Simulation summary

- rhombohedral As2 Cs4 Zn1 (space group R3̄m), (112̄0) surface, film thickness 12.3 Å: DFT-HSE06 surface energy 0.20 J/m²
- tetragonal Fe4 Ni4 Pt5 (space group I4/m), (1 0 1) surface, film thickness 3.4 Å: DFT-PBEsol surface energy 2.42 J/m²
- rhombohedral ordered GaP₀.₅As₀.₅ (space group R3̄m), (112̄0) surface, film thickness 9.8 Å: r²SCAN+rVV10 (remark: doubtful: it includes the strain energy of another functional's geometry) surface energy 0.97 J/m²
- TiCoNi2Al2 (space group Cmmm), (010) surface, 18.6 Å film: vdW-DF2 (remark: doubtful: it includes the strain energy of another functional's geometry) surface energy 1.06 J/m²
- tetragonal Ga1 Ti3 Zn2 (space group P4/mmm), (1 1 0) surface, film thickness 7.9 Å: r²SCAN+D3(BJ)+SOC (remark: doubtful: it includes the strain energy of another functional's geometry) surface energy 2.16 J/m²
- tetragonal Pt3 Zn2 (space group P4/mmm), (1 1 0) surface, film thickness 7.9 Å: BEEF-vdW (remark: doubtful: it includes the strain energy of another functional's geometry) surface energy 1.53 J/m²
- tetragonal Cu1 Ge2 O7 Sr2 (space group P4̄2₁m), (1 0 0) surface, film thickness 8.3 Å: SOGGA (remark: doubtful: it includes the strain energy of another functional's geometry) surface energy 1.48 J/m²
- monoclinic Al1 Au1 Ca1 Mg1 (space group C2/m), (1 1 0) surface, film thickness 8.1 Å: HSE12s (remark: doubtful: it includes the strain energy of another functional's geometry) surface energy 1.06 J/m²